Computed values

Formula, Space group, System, Method, Remark, Result
atomic H adlayer on Cu(111), -, in-plane cell area 0.9 nm², rev-vdW-DF2, -, "Φ at 8.9 adsorbates per nm² 5.06 eV; adsorbate Bader charge, averaged over the adlayer, at 8.9 adsorbates/nm² -0.26 e; Φ at 11.1 adsorbates per nm² 5.08 eV; adsorbate Bader charge, averaged over the adlayer, at 11.1 adsorbates/nm² -0.26 e; Φ at 13.3 adsorbates per nm² 5.10 eV; adsorbate Bader charge, averaged over the adlayer, at 13.3 adsorbates/nm² -0.26 e"
"AlN(10-10) fully covered with Al-OH and N-H groups (one OH per top Al, one H per top N)", -, "Hf atom (bonded to 4 Cl, and to 2 O of the surface) of intact adsorbed HfCl4, areal coverage of 1.08 per square nanometer", PBEsol ΔSCF on r²SCAN+rVV10 geometries, "its lab check passed, but had no case like this; the surface is metastable, as it has a lower form; its calibration, in a metal, may not carry over; less sure for a transition metal in a compound", Hf 4f7/2 XPS peak position on a binding-energy scale zeroed at the adsorbate-free surface's vacuum level and calibrated with one measured line 21.48 eV
amorphous Si3N4 with 4.3 NH2 and 4.3 NH per nm², -, "octylphosphonic acid adsorbed, 2.33 nm² cell", transition-state theory on r²SCAN+rVV10, not checked against measurements; one patch of a glass that a learned potential made; the slab has a lower form, Arrhenius parameter E_a of molecular desorption at 250 °C 1.88 eV; log10 of the pre-exponential factor for molecular desorption in s⁻¹ at 250 °C 22.0; base-10 logarithm of the rate constant for desorption of the intact molecule in s⁻¹ at 150 °C -0.4; base-10 logarithm of the rate constant for desorption of the intact molecule in s⁻¹ at 250 °C 3.9; base-10 logarithm of the rate constant for desorption of the intact molecule in s⁻¹ at 350 °C 6.8; base-10 logarithm of the rate constant for desorption of the intact molecule in s⁻¹ at 450 °C 8.9
organosilicate glass (SiCOH) with two methyl groups to three Si (modelled as Si27C18O45H54), -, "reaction Si-O + H2 → Si-H + H-O of one molecule with one Si-O bond, at one 1.64 Å bond picked for a low transition state, with the attacked Si bonded to 3 O and 1 C, and the leaving O to 2 Si at an angle of 127° to the bond", r²SCAN on r²SCAN+rVV10 geometries, not checked against measurements; the glass is a bond-switching model, initial-state energy (molecule next to the bond) referenced to the free gas and the bare glass 0.13 eV
L21 LuCu2In, -, cell and coordinates from the r²SCAN meta-GGA, r²SCAN, -, ballistic conductance per unit area across the (001) plane 0.527 ×10¹⁵ S/m²; ballistic conductance per unit area across the (110) plane 0.536 ×10¹⁵ S/m²; ballistic conductance per unit area across the (111) plane 0.573 ×10¹⁵ S/m²
amorphous hydrogenated silicon-rich nitride (SiN:H) with 13 atomic percent hydrogen (simulation cell Si52N56H16), -, "reaction Si-H + HF → Si-F + H2 of one molecule with one Si-H bond, at one 1.49 Å bond picked for a low transition state, with the attacked Si bonded to 1 H, 2 N and 1 Si, and the leaving H to 1 Si, at the transition state", r²SCAN+rVV10, the glass is a bond-switching model, Bader charge on the attacked Si atom 2.32 e; Bader charge of the leaving hydrogen -0.47 e; net atomic charge of the molecule's F from Bader analysis -0.78 e; AIM charge on the hydrogen atom being transferred 0.43 e
cubic BAs, "F-43m, #216", "Ti_B, 1 × 10²⁰ cm⁻³ neutral defects, each with 1 unpaired electron and Ti off the site, effectively an interstitial with an adjacent vacancy", r²SCAN + T-matrix and Boltzmann transport, "this method missed its lab check; leaves out scattering by the defect's spin or reorientation; rough, as its electronic state depends on the k-points", phononic thermal conductivity k_ph at 200 K 112 W/mK; phononic thermal conductivity k_ph at 400 K 66.7 W/mK; phononic thermal conductivity k_ph at 600 K 52.4 W/mK
short-circuited WN(0001)/Pca2_1-ZrO2(111)/WN(0001) heterostructure with each electrode terminated by its W plane, -, "MFM stack with abrupt interfaces, single-domain FE of 6 cation layers, NiAs-type WN strained to the FE lattice, P counted from nonpolar cubic fluorite", r²SCAN+rVV10, this method missed its lab check; includes any change in the interface's bonding, "change in electron Schottky barrier height on polarization reversal (P away from minus toward the electrode) -0.61 eV; change in electron Schottky barrier height on polarization reversal, scaled to a thick film (P away from minus toward the electrode) -0.46 eV; effective screening length λ_eff -0.064 Å"
interstitial O in amorphous In-Ga-Zn-O with an In:Ga:Zn atomic ratio of 3:1:2, -, "at a site where it rests at charge 0 as a peroxide ion, with O bonded to In at 2.12 Å, In at 2.20 Å, and O bonded to Zn at 2.03 Å, In at 2.19 Å, In at 2.27 Å, Fermi level at the conduction band minimum, against ½O2", HISS, "a learned potential made the glass; not checked against measurements, and a related check on crystals missed; a single hole may be bound too weakly; one site in one model", formation energy of the defect in the -1 charge state -0.03 eV
the reaction Ta(CH3)3Cl2* + AlI3* → Ta(CH3)3Cl* + AlClI3* on Al-terminated Al3Ta(110), -, -, harmonic transition-state theory on RPBE//rev-vdW-DF2, "an adsorbed state has a lower form, perhaps behind a barrier; no saddle was found on the path; further bonds break past the saddle", "200 °C forward rate constant per site at unit coverages, log10(k/s⁻¹) 7.2; 300 °C forward rate constant per site at unit coverages, log10(k/s⁻¹) 8.6; 400 °C forward rate constant per site at unit coverages, log10(k/s⁻¹) 9.6"
trigonal Te, P3121, interstitial W, r²SCAN+rVV10 with HSE06 band edges, "an unsure finite-size correction; a lower state may be missing; spin-orbit coupling matters here, and is left out; less sure for a partly filled d or f shell; a charge may not be stable; this method missed its lab check", E(3+/2+) - E_VBM 0.14 eV; E_CBM - E(3+/2+) 0.47 eV; E(2+/+) - E_VBM 0.27 eV; E_CBM - E(2+/+) 0.35 eV; E(+/0) - E_VBM 0.36 eV; E_CBM - E(+/0) 0.26 eV
a free-standing (100) film of 12 cation layers cut from monoclinic (P21/c) Hf0.5Zr0.5O2, -, "Hf and Zr in alternate planes, bare", r²SCAN+rVV10, not checked against measurements; the k-mesh can miss a band edge, "χ (bulk CBM, two-surface average) 3.55 eV"
rutile polymorph of TiO2, -, "strained (001) film, lattice-matched in plane to MoO2, I-4 structure", r²SCAN+rVV10, not checked against measurements, theoretical energy gap 2.67 eV
gaseous GaMe(OSiH3), -, name: methyl(siloxo)gallium, ωB97M-V//ωB97X-D3(BJ), -, contribution of gallium 4s atomic orbitals to the molecular orbital holding the excess electron in the relaxed anion 32 %; contribution of gallium 4p atomic orbitals to the molecular orbital holding the excess electron in the relaxed anion 27 %; contribution of carbon 2p atomic orbitals to the molecular orbital holding the excess electron in the relaxed anion 19 %; contribution of oxygen 2p atomic orbitals to the molecular orbital holding the excess electron in the relaxed anion 6 %; weight of the relaxed anion's excess-electron orbital outside the span of the occupied free-atom shells 6 %; RMS radius of the excess-electron orbital in the relaxed anion 2.1 Å
free-standing (0001) film of 8 cation layers cut from layered hexagonal (P63/mmc) GaN, -, "indices in the a, b, c = 3.3, 3.3, 4.7 Å setting, adsorbate-free", one-shot HSE06 on r²SCAN+rVV10 orbitals and geometries, not checked against measurements, surface energy γ (mean of both faces) 0.32 J m-2; relative energy (bulk P63mc wurtzite taken as zero) 541.9 meV per cation; energy of the crystal that it was cut from relative to the bulk wurtzite (P63mc) phase 494.8 meV per cation
a-InGaZnO (In:Ga:Zn = 1:1:2) with one O atom replaced by Cl, -, "E_F = E_C, relative to ½Cl2 and ½O2, O site with neighbors Zn (1.94 Å), Zn (2.00 Å), In (2.12 Å) and Ga (2.14 Å) in the pristine host", r²SCAN, a learned potential made the glass; not checked against measurements; one site in one model, formation energy of the defect in the +1 charge state 1.74 eV
C, "Fd-3m, #227", "Sb_C, neutral charge state, 1 unpaired electron, defect concentration 1 × 10²⁰ cm⁻³", HSE06 (partly with r²SCAN force constants) + T-matrix and Boltzmann transport, "the same calculation in r2SCAN missed its lab check; leaves out scattering by the defect's spin or reorientation; rough, as its electronic state depends on the k-points; the force constants are rough", mean inverse phonon lifetime at 4 THz from defect-induced force-constant changes alone 0.75 ns⁻¹; mean inverse phonon lifetime at 6 THz from defect-induced force-constant changes alone 4.3 ns⁻¹; mean inverse phonon lifetime at 8 THz from defect-induced force-constant changes alone 18 ns⁻¹; mean inverse phonon lifetime at 12 THz from defect-induced force-constant changes alone 220 ns⁻¹; mean inverse phonon lifetime at 16 THz from defect-induced force-constant changes alone 200 ns⁻¹; mean inverse phonon lifetime at 24 THz from defect-induced force-constant changes alone 130 ns⁻¹
β-Ga2O3, "C2/m, #12", "In_Ga, 4i site, CN = 6 (O), mean d = 2.00 Å", HSE, this charge state isn't settled, "In–O nearest-neighbour bond length for charge +1 2.07 Å; In displacement from the ideal lattice site, charge state +1 0.07 Å; In–O nearest-neighbour bond length for charge 0 2.07 Å; In displacement from the ideal lattice site, charge state 0 0.04 Å"
SiH2F* dissociation into SiH2* and F* on the Si-terminated C49-TiSi2(021) surface (a < c < b), -, -, rev-vdW-DF2, not checked against measurements, "reaction energy relative to isolated adsorbed species, without coadsorbate interactions 0.08 eV"
reaction [Sr(H2O)9]²⁺ ⇌ [Sr(OH)(H2O)7]⁺ + H2O + H⁺ in aqueous solution, -, -, LC-ωPBE-D3(BJ)/SMD//B3LYP-D4 with no outer waters and a literature proton hydration energy, the same calculation in ωB97M-V/SMD missed its lab check; the method's mean absolute error on like measurements is 4.1 log units, pKa (25 °C) 16.3
Si(111):F with one F per top Si, -, "etch step (*Si)3Si• + SF6(g) → (*Si)3SiF + SF5(g) (the dangling bond taking F from SF6), surface area of 1.15 nm² per cell", HSE06-D3(BJ)//r²SCAN+rVV10, not checked against measurements, "reactant adsorption energy before reaction (negative means binding) -0.19 eV; overall reaction energy, separated reactants to separated products -1.23 eV; reaction energy with products still adsorbed, relative to the separated reactants -1.39 eV; desorption energy of the volatile product 0.16 eV"
gas-phase dissociation AlCl2(dmae) → AlCl(dmae) + Cl, -, dmae: 2-dimethylaminoethoxo, B2GP-PLYP-D3(BJ)//ωB97X-D3(BJ), not checked against measurements, 0 K bond dissociation energy 5.38 eV
gaseous TiCl2(NH3), -, name: amminedichlorotitanium, ωB97M-V//ωB97X-D3(BJ), a ground state's spin is unsure; spin-contaminated, contribution of titanium 4s atomic orbitals to the molecular orbital holding the excess electron in the relaxed anion 24 %; contribution of hydrogen 1s atomic orbitals to the molecular orbital holding the excess electron in the relaxed anion 11 %; contribution of titanium 3d atomic orbitals to the molecular orbital holding the excess electron in the relaxed anion 8 %; contribution of nitrogen 2s atomic orbitals to the molecular orbital holding the excess electron in the relaxed anion 6 %; weight of the relaxed anion's excess-electron orbital outside the span of the occupied free-atom shells 48 %; RMS radius of the excess-electron orbital in the relaxed anion 3.6 Å
Mo, "Im-3m, #229", under hydrostatic tension, r²SCAN, -, engineering volume strain ε_V at a direction-averaged linear strain of 0.8% 2.4 %; engineering volume strain ε_V at a direction-averaged linear strain of 2% 6.1 %; engineering volume strain ε_V at a direction-averaged linear strain of 4% 12.5 %